Calculated properties

* RhZn13 [C2/m]: r2SCAN atomic volume 14.2 Å³ per atom
* AgFeOBr2 [P21/m]: r2SCAN+U+rVV10 atomic volume 21.5 Å³ per atom